{"formula": "Mo at the Σ9 (221)[1-10] symmetric tilt grain boundary in fcc Ir", "case": "one solute atom per 0.89 nm²", "xc": "RPBE", "remark": "the same calculation in r2SCAN missed its lab check", "energy change on moving the solute from a substitutional site in bulk Ir to the most stable segregation site [eV]": -0.18}